DFT results

* Ra2HfSi2O8 (space group P4bm): HSE06 hybrid DFT calculated least direct gap 5.99 eV, calculated band gap with spin-orbit coupling 5.79 eV
* La2NiRuO6 (space group P2_1/c): HSE06 hybrid DFT calculated least direct gap 1.82 eV
* GaSI7 (space group Pc): HSEsol calculated least direct gap 2.46 eV, calculated band gap with spin-orbit coupling 2.26 eV, density 4.29 g/cm³, energy above competing phases 24 meV/atom
* BaPbSi2O6 (space group Cmcm): HSE06 hybrid DFT calculated least direct gap 5.61 eV, calculated band gap with spin-orbit coupling 4.95 eV